Crystal, Symmetry, Theory, ⟨V_Bader⟩(Ca) [Å³], ⟨V_Bader⟩(Mn) [Å³], ⟨V_Bader⟩(O) [Å³]
cubic CaMnO2, "Fd-3m, No. 227", r2SCAN+U, 11.0, 10.3, 13.9